Crystal, Symmetry, Case, Functional, Result
triclinic Ga₂Ge₂O₇, P1̄, hydrogen interstitial defect (Hᵢ), "the study of a defect (r2SCAN, against HSE06's band edges)", "defect's formation energy in mid-gap, under the growth that favours it 0.00 eV"
orthorhombic C₃N₄O₂Si₇, Cmc2₁, chlorine interstitial defect (Clᵢ), "the study of a defect (r2SCAN, against HSE06's band edges)", "defect's formation energy in mid-gap, under the growth that favours it 4.77 eV; mid-gap cost of interstitial Cl from its element 3.11 eV"
monoclinic lead hafnate (PbHfO₃), P2₁/c, oxygen-site nitrogen (N(O)), "the study of a defect (r2SCAN+rVV10, against HSE06's band edges)", "defect's formation energy in mid-gap, under the growth that favours it 2.91 eV"
HgBe2Te3, I-4m2, interstitial H, "the study of a defect (r2SCAN+rVV10, against HSE06's band edges)", "defect's formation energy in mid-gap, under the growth that favours it 1.39 eV"
rock-salt strontium telluride, -, strontium-site rubidium (Rb(Sr)), "the study of a defect (r2SCAN, against HSE06's band edges, with one trapped carrier's self-interaction removed)", "defect's formation energy in mid-gap, under the growth that favours it 0.17 eV"
monoclinic AgCd₂GaS₂Se₂, Cm, hydrogen interstitial defect (Hᵢ), "the study of a defect (r2SCAN+rVV10, against HSE06's band edges)", "defect's formation energy in mid-gap, under the growth that favours it 0.81 eV"
tetragonal AgBe₂InSe₄, I4̄, beryllium-site lithium (Li(Be)), "the study of a defect (r2SCAN, against HSE06's band edges)", "defect's formation energy in mid-gap, under the growth that favours it 0.15 eV"
kesterite-type copper zinc silicon selenide, -, hydrogen interstitial defect (Hᵢ), "the study of a defect (r2SCAN, against HSE06's band edges)", "defect's formation energy in mid-gap, under the growth that favours it 1.89 eV"
orthorhombic Al₃InSb₄, Pmm2, hydrogen interstitial defect (Hᵢ), "the study of a defect (r2SCAN+rVV10, against HSE06's band edges)", "defect's formation energy in mid-gap, under the growth that favours it 1.33 eV"
CdZn2Be2S5, C2, P on S's site, "the study of a defect (r2SCAN+rVV10, against HSE06's band edges, with one trapped carrier's self-interaction removed)", "defect's formation energy in mid-gap, under the growth that favours it 0.74 eV"
Be2SnSiAs4, P2221, interstitial H, "the study of a defect (r2SCAN+rVV10, against HSE06's band edges)", "defect's formation energy in mid-gap, under the growth that favours it 1.87 eV"
NiAs-type magnesium telluride, P6₃/mmc, magnesium-site lithium (Li(Mg)), "the study of a defect (r2SCAN+rVV10, against HSE06's band edges)", "defect's formation energy in mid-gap, under the growth that favours it 0.02 eV"
wurtzite-stannite Ag₂HgS₄Sn, -, mercury-site gold (Au(Hg)), "the study of a defect (r2SCAN+rVV10, against HSE06's band edges)", "defect's formation energy in mid-gap, under the growth that favours it 0.89 eV"
orthorhombic Cu₂S₃Si, Imm2, hydrogen interstitial defect (Hᵢ), "the study of a defect (r2SCAN, against HSE06's band edges)", "defect's formation energy in mid-gap, under the growth that favours it 1.68 eV"
InAl2Sb3, P63mc, interstitial H, "the study of a defect (r2SCAN+rVV10, against HSE06's band edges)", "defect's formation energy in mid-gap, under the growth that favours it 1.36 eV"
LiCu3HfTe4, P-43m, interstitial H, "the study of a defect (r2SCAN, against HSE06's band edges)", "defect's formation energy in mid-gap, under the growth that favours it 1.38 eV; formation energy of interstitial H⁺ at the valence-band top 1.12 eV"
Zn2SeS, I-42d, P on S's site, "the study of a defect (r2SCAN, against HSE06's band edges)", "defect's formation energy in mid-gap, under the growth that favours it 0.52 eV"
cubic Ba₂GaO₆Sb, Fm3̄m, barium-site potassium (K(Ba)), "the study of a defect (r2SCAN, against HSE06's band edges, with one trapped carrier's self-interaction removed)", "defect's formation energy in mid-gap, under the growth that favours it 1.65 eV"
rhombohedral Ba₃La₄O₉, R3, lanthanum-site calcium (Ca(La)), "the study of a defect (r2SCAN, against HSE06's band edges)", "defect's formation energy in mid-gap, under the growth that favours it -0.41 eV"
triclinic As₂I₉Sc, P1, arsenic-site germanium (Ge(As)), "the study of a defect (r2SCAN+rVV10, against HSE06's band edges, with one trapped carrier's self-interaction removed)", "defect's formation energy in mid-gap, under the growth that favours it 0.00 eV"
hexagonal AlInO₃, P6₃mc, hydrogen interstitial defect (Hᵢ), "the study of a defect (r2SCAN, against HSE06's band edges)", "defect's formation energy in mid-gap, under the growth that favours it 0.32 eV"
trigonal Al₁₃AsP₁₀S₃, P3, phosphorus-site silicon (Si(P)), "the study of a defect (r2SCAN+rVV10, against HSE06's band edges, with one trapped carrier's self-interaction removed)", "defect's formation energy in mid-gap, under the growth that favours it 0.84 eV"
monoclinic CdCu₂S₂Se₂Si, C2, sulfur-site phosphorus (P(S)), "the study of a defect (r2SCAN, against HSE06's band edges, with one trapped carrier's self-interaction removed)", "defect's formation energy in mid-gap, under the growth that favours it 0.71 eV"
anatase titanium dioxide, -, silver interstitial defect (Agᵢ), "the study of a defect (r2SCAN, against HSE06's band edges)", "defect's formation energy in mid-gap, under the growth that favours it 1.84 eV; mid-gap cost of interstitial Ag from its element 1.84 eV"
ZnUO4, P21/c, Li on Zn's site, "the study of a defect (r2SCAN, against HSE06's band edges)", "defect's formation energy in mid-gap, under the growth that favours it 0.41 eV"
Al6AsP5, Cm, Si on P's site, "the study of a defect (r2SCAN+rVV10, against HSE06's band edges)", "defect's formation energy in mid-gap, under the growth that favours it 1.15 eV"
KZnP, P63/mmc, interstitial Be, "the study of a defect (r2SCAN, against HSE06's band edges)", "defect's formation energy in mid-gap, under the growth that favours it 2.50 eV; interstitial's formation energy in mid-gap, from its element 2.45 eV"
Cs2Zn3Te2S2, Ima2, P on S's site, "the study of a defect (r2SCAN, against HSE06's band edges)", "defect's formation energy in mid-gap, under the growth that favours it 0.44 eV"
orthorhombic HfO₄Sr₂, Pbca, nickel interstitial defect (Niᵢ), "the study of a defect (r2SCAN, against HSE06's band edges)", "defect's formation energy in mid-gap, under the growth that favours it 2.52 eV; mid-gap cost of interstitial Ni from its element 2.52 eV"
palmierite-type barium orthovanadate, -, hydrogen interstitial defect (Hᵢ), "the study of a defect (r2SCAN, against HSE06's band edges)", "defect's formation energy in mid-gap, under the growth that favours it 0.42 eV"
monoclinic Ag₂CdSeSiTe₃, Cm, tellurium-site antimony (Sb(Te)), "the study of a defect (r2SCAN+rVV10, against HSE06's band edges)", "defect's formation energy in mid-gap, under the growth that favours it 1.56 eV"
Li2Te, Pnma, Sb on Te's site, "the study of a defect (r2SCAN+rVV10, against HSE06's band edges)", "defect's formation energy in mid-gap, under the growth that favours it 0.21 eV"